Calculated properties

With r2SCAN+rVV10, we obtain for Hf₀.₅Zr₀.₅O₂ in the monoclinic P21/c structure with 3.12% O-site vacancies, uncompensated (in-plane cell vectors of the polar phase's (111) plane scaled by +2% biaxial strain, own orientation of lowest energy, one special quasi-random Hf₁₆Zr₁₆O₆₂ cell) (remark: not checked against measurements) a computed bandgap (counting any defect levels) of 1.37 eV. With HSE06 on r2SCAN+rVV10 geometries, we obtain for charge-compensated wurtzite Al₀.₈₃Sc₀.₁₇N with 2.08% of the cation sites and 2.08% of the N sites vacant (stress-free, single Al₃₉Sc₈N₄₇ special quasirandom structure, collective polarization reversal through the hexagonal-BN-like intermediate) a computed bandgap (at the transition state) of 2.24 eV. Calculations on single-layer NbOI₂ with the NbOI₂ structure (geometry optimization started from a polar phase) with HSE06 on r2SCAN+rVV10 geometries (remark: not checked against measurements) yield a computed bandgap of 1.77 eV. Calculations on lutetium-doped Hf₀.₅Zr₀.₅O₂ in the polar Pca2_1 phase, Lu on 6.25% of cation sites with compensating V_O on 1.56% of O sites (zero stress, single Hf₁₅Zr₁₅Lu₂O₆₃ SQS, homogeneous polarization switching via Pbcm, O ions crossing the cation planes) with HSE06 on r2SCAN+rVV10 geometries yield a computed bandgap (at the transition state) of 4.75 eV. Calculations on TiO₂ in the rutile structure with Al on 2 of the Ti sites and 1 O site left vacant in 8 formula units (lowest-energy arrangement considered, +2% biaxial epitaxial strain, (110) film, space group Cm, No. 8) with DD-PBE0 on r2SCAN+rVV10 geometries (remark: not checked against measurements) yield a computed bandgap of 3.81 eV. With r2SCAN+rVV10, we obtain for Al–Si co-doped polar o-phase ZrO₂ (Pca2_1) with Al on 6.25% and Si on 3.12% of cation sites, compensated by vacancies on 1.56% of O sites (zero external stress, random alloy modelled by one Zr₂₉Al₂SiO₆₃ SQS) (remark: not checked against measurements; the polar phase is strongly distorted) a computed bandgap (counting any defect levels) of 4.05 eV. Calculations on strontium-doped ZrO₂ in the polar Pca2_1 phase, Sr on 3.12% of cation sites with compensating V_O on 1.56% of O sites ((111) epitaxial film, +1% biaxial strain, alloy modeled by one Zr₃₁SrO₆₃ SQS) with LDA (remark: not checked against measurements) yield a computed bandgap (counting any defect levels) of 3.48 eV. Calculations on wurtzite GaN with Sc on 25% of the cation sites, with the dopants filling whole columns along c (stress-free, Ga36Sc12N48 cell) with HSE06 on r2SCAN+rVV10 geometries (remark: this method missed its lab check) yield a computed bandgap (counting any defect levels) of 3.68 eV. With r2SCAN+rVV10, we obtain for Ba-doped tetragonal (P42/nmc) HfO₂ with Ba on 3.12% of cation sites and compensating vacancies on 1.56% of O sites (in-plane cell vectors of the polar phase's (111) plane scaled by -1% biaxial strain, own orientation of lowest energy, one special quasi-random Hf₃₁BaO₆₃ cell) (remark: not checked against measurements; the tetragonal cell is distorted, and is tetragonal only on average) a computed bandgap (counting any defect levels) of 4.81 eV. Calculations on the antipolar o-phase of HfO₂ with space group P 2_1/b 2_1/c 2_1/a (Pbca) (coherent with the (001) plane of the polar phase at -3% biaxial strain, in its own most stable orientation) with LDA (remark: not checked against measurements) yield a computed bandgap of 4.27 eV. With HSE06 on r2SCAN+rVV10 geometries, we obtain for Gd-substituted Ga₀.₇₅Sc₀.₂₅N in the rocksalt structure (Gd cation-site fraction 8.33%) (zero external stress, random alloy modelled by one Ga₃₂Sc₁₂Gd₄N₄₈ SQS) (remark: this method missed its lab check; 4f levels left out) a computed bandgap (counting any defect levels) of 2.63 eV. Calculations on polar orthorhombic (Pca21) HfO2 with Pb on 9.38% of the cation sites and compensating vacancies on 4.69% of the O sites (stress-free, one quasi-random Hf29Pb3O61 cell, uniform polarization reversal with oxygen crossing the cation planes, through Pbcm) with HSE06 on r2SCAN+rVV10 geometries yield a computed bandgap (at the transition state) of 4.01 eV. Calculations on ZrO₂ in the centrosymmetric orthorhombic Pbcn structure with scandium substituting for 12.5% of the cations and fluorine for 6.25% of the anions (zero external stress, random alloy modelled by one Zr₂₈Sc₄O₆₀F₄ SQS) with HSE06 on r2SCAN+rVV10 geometries (remark: not checked against measurements) yield a computed bandgap (counting any defect levels) of 6.13 eV. With r2SCAN, we obtain for monoclinic (P21/c) Hf0.5Zr0.5O2 with Si on 6.25% of the cation sites (clamped to the polar phase's (001) plane at +3% biaxial strain, in its own lowest orientation, one quasi-random Hf15Zr15Si2O64 cell) (remark: not checked against measurements) a computed bandgap (counting any defect levels) of 4.30 eV. Calculations on gadolinium-doped GaN, hexagonal BN-like polymorph with planarity enforced, 50% cation-site doping (zero external stress, random alloy modelled by one Ga₂₄Gd₂₄N₄₈ SQS) with PBEsol (remark: the same calculation in HSE06 missed its lab check; 4f levels left out) yield a computed bandgap (counting any defect levels) of 1.04 eV. With HSE06 on r2SCAN+rVV10 geometries, we obtain for scandium-doped Hf₀.₅Zr₀.₅O₂ in the polar Pca2_1 phase, Sc on 6.25% of cation sites with compensating V_O on 1.56% of O sites (Hf₁₅Zr₁₅Sc₂O₆₃ SQS (one configuration), (001) film strained biaxially by +1%, collective polarization reversal, anions crossing the cation planes, Pbcm-mediated) a computed bandgap (at the transition state) of 4.88 eV.